Computed values

In the lab, ZnTe (F-43m) shows a band gap of 2.25 eV (cubic, 300 K).
Task: estimate the B3LYP result for ZnTe.
Answer: calculated Eg (direct) 2.223 eV